Calculated properties

1. monoclinic bismuth gallium titanium sulfide (BiGaTi2S6) in P21/m, #11: r2SCAN elastic constant (C44) 27.6 GPa, elastic constant (C55) 15.8 GPa, elastic constant (C66) 22.0 GPa, elastic constant (C15) 2.6 GPa, elastic constant (C25) -0.9 GPa, elastic constant (C35) -4.2 GPa
2. Ca2MnSbO6 in P21/m: r2SCAN+U elastic constant (C44) 102 GPa, elastic constant (C55) 60.2 GPa, elastic constant (C66) 80.2 GPa, elastic constant (C15) 22.7 GPa, elastic constant (C25) 5.4 GPa, elastic constant (C35) 27.0 GPa
3. triclinic C8H20NiO8 in P-1, #2: r2SCAN+rVV10 elastic constant (C44) 32.9 GPa, elastic constant (C55) 26.8 GPa, elastic constant (C66) 22.6 GPa, elastic constant (C14) 12.4 GPa, elastic constant (C15) 9.8 GPa, elastic constant (C16) 5.8 GPa
4. tetragonal terbium iridium silicide (TbIrSi3) in I4mm, #107: r2SCAN elastic constant (C11) 224 GPa, elastic constant (C12) 80.1 GPa, elastic constant (C13) 99.8 GPa, elastic constant (C33) 256 GPa, elastic constant (C44) 67.8 GPa, elastic constant (C66) 56.6 GPa
5. trigonal calcium lanthanum platinum phosphide (CaLaPt2P2) in P-3m1, #164: r2SCAN elastic constant (C11) 220 GPa, elastic constant (C12) 121 GPa, elastic constant (C13) 51.5 GPa, elastic constant (C33) 138 GPa, elastic constant (C44) 40.2 GPa, elastic constant (C14) -8.0 GPa
6. Sr2InZrO6 in P21/c: r2SCAN elastic constant (C44) 59.6 GPa, elastic constant (C55) 52.7 GPa, elastic constant (C66) 65.9 GPa, elastic constant (C15) 0.3 GPa, elastic constant (C25) -3.6 GPa, elastic constant (C35) 2.9 GPa
7. BaMnF5 in P212121: r2SCAN+U elastic constant (C11) 49.6 GPa, elastic constant (C12) 38.3 GPa, elastic constant (C13) 28.5 GPa, elastic constant (C22) 71.7 GPa, elastic constant (C23) 41.0 GPa, elastic constant (C33) 116 GPa
8. tetragonal ScPtIn5 intermetallic in P4/mmm, #123: r2SCAN elastic constant (C11) 130 GPa, elastic constant (C12) 43.9 GPa, elastic constant (C13) 61.2 GPa, elastic constant (C33) 118 GPa, elastic constant (C44) 15.3 GPa, elastic constant (C66) 24.7 GPa
9. monoclinic Sr2Sb2S5 in P21/c, #14: r2SCAN+rVV10 elastic constant (C44) 11.7 GPa, elastic constant (C55) 13.5 GPa, elastic constant (C66) 14.2 GPa, elastic constant (C15) 1.2 GPa, elastic constant (C25) -1.0 GPa, elastic constant (C35) -9.0 GPa
10. monoclinic scandium gallium aluminum oxide (ScGa2AlO6) in C2/c, #15: r2SCAN elastic constant (C44) 116 GPa, elastic constant (C55) 85.9 GPa, elastic constant (C66) 52.7 GPa, elastic constant (C15) 8.3 GPa, elastic constant (C25) 24.1 GPa, elastic constant (C35) -14.8 GPa
11. Ba3Al in Cmcm: r2SCAN elastic constant (C44) 5.9 GPa, elastic constant (C55) 7.9 GPa, elastic constant (C66) 10.9 GPa
12. tetragonal HfNiPd intermetallic in I4mm, #107: r2SCAN elastic constant (C11) 191 GPa, elastic constant (C12) 182 GPa, elastic constant (C13) 131 GPa, elastic constant (C33) 264 GPa, elastic constant (C44) 58.8 GPa, elastic constant (C66) 99.4 GPa
13. orthorhombic La2Pt intermetallic in Pnma, #62: r2SCAN elastic constant (C44) 20.0 GPa, elastic constant (C55) 11.7 GPa, elastic constant (C66) 18.8 GPa
14. orthorhombic barium lanthanum copper selenide (BaLaCuSe3) in Pnma, #62: r2SCAN+rVV10 elastic constant (C11) 88.4 GPa, elastic constant (C12) 23.5 GPa, elastic constant (C13) 35.4 GPa, elastic constant (C22) 98.3 GPa, elastic constant (C23) 32.9 GPa, elastic constant (C33) 53.1 GPa
15. Sr4LaMn5O15 in C2/m: r2SCAN+U elastic constant (C11) 350 GPa, elastic constant (C12) 106 GPa, elastic constant (C13) 104 GPa, elastic constant (C22) 340 GPa, elastic constant (C23) 93.8 GPa, elastic constant (C33) 346 GPa
16. Ba3Ga4Si2 in C2/m: r2SCAN elastic constant (C46) -4.5 GPa
17. triclinic BaMg2(BO3)2 in P-1, #2: r2SCAN elastic constant (C45) 3.3 GPa, elastic constant (C46) 1.3 GPa, elastic constant (C56) -2.5 GPa
18. La2Cu2O5 in C2/m: r2SCAN elastic constant (C46) -29.5 GPa
19. monoclinic Sn2OF2 in P21/m, #11: r2SCAN+rVV10 (remark: elastically unstable) elastic constant (C11) 23.9 GPa, elastic constant (C12) -0.2 GPa, elastic constant (C13) 15.1 GPa, elastic constant (C22) 68.7 GPa, elastic constant (C23) 39.4 GPa, elastic constant (C33) 64.3 GPa
20. CoFe2Se4 in C2/m: r2SCAN elastic constant (C46) 18.8 GPa
21. orthorhombic vanadium chromium boride (VCrB4) in Immm, #71: r2SCAN elastic constant (C44) 184 GPa, elastic constant (C55) 191 GPa, elastic constant (C66) 274 GPa
22. monoclinic BaNi(PO4)2 in C2/m, #12: r2SCAN+U elastic constant (C46) -2.4 GPa
23. monoclinic calcium orthosilicate in P21/m, #11: r2SCAN elastic constant (C44) 51.4 GPa, elastic constant (C55) 72.2 GPa, elastic constant (C66) 58.6 GPa, elastic constant (C15) -30.6 GPa, elastic constant (C25) -13.8 GPa, elastic constant (C35) 15.5 GPa
24. La8Cu3O16 in P1: r2SCAN elastic constant (C45) 2.2 GPa, elastic constant (C46) 1.8 GPa, elastic constant (C56) -1.8 GPa
25. rhombohedral CuCo2FeCr8S16 in R3m, #160: r2SCAN elastic constant (C11) 159 GPa, elastic constant (C12) 63.0 GPa, elastic constant (C13) 58.6 GPa, elastic constant (C33) 164 GPa, elastic constant (C44) 43.5 GPa, elastic constant (C14) -6.5 GPa
26. monoclinic Nb9O21(PO4) in C2, #5: r2SCAN elastic constant (C11) 319 GPa, elastic constant (C12) 117 GPa, elastic constant (C13) 55.1 GPa, elastic constant (C22) 315 GPa, elastic constant (C23) 116 GPa, elastic constant (C33) 317 GPa
27. La8CoPd2 in C2/m: r2SCAN elastic constant (C44) 18.8 GPa, elastic constant (C55) 15.6 GPa, elastic constant (C66) 10.1 GPa, elastic constant (C15) -3.0 GPa, elastic constant (C25) -1.9 GPa, elastic constant (C35) 2.3 GPa
28. orthorhombic Hf6MnZn5 intermetallic in Immm, #71: r2SCAN elastic constant (C11) 238 GPa, elastic constant (C12) 108 GPa, elastic constant (C13) 49.7 GPa, elastic constant (C22) 179 GPa, elastic constant (C23) 110 GPa, elastic constant (C33) 242 GPa
29. Fe5Ti3O12 in P1: r2SCAN+U elastic constant (C44) 88.3 GPa, elastic constant (C55) 85.8 GPa, elastic constant (C66) 56.2 GPa, elastic constant (C14) 7.7 GPa, elastic constant (C15) -4.0 GPa, elastic constant (C16) 0.1 GPa
30. half-Heusler ScAuSn in F-43m: r2SCAN elastic constant (C11) 151 GPa, elastic constant (C12) 75.5 GPa, elastic constant (C44) 62.5 GPa
31. triclinic Ni2P2Se3S3 in P1, #1: r2SCAN+rVV10 elastic constant (C24) 0.6 GPa, elastic constant (C25) 2.0 GPa, elastic constant (C26) -0.5 GPa, elastic constant (C34) -0.2 GPa, elastic constant (C35) -0.2 GPa, elastic constant (C36) -0.6 GPa
32. orthorhombic La2CoNi intermetallic in Amm2, #38: r2SCAN elastic constant (C44) 16.3 GPa, elastic constant (C55) 13.0 GPa, elastic constant (C66) 15.5 GPa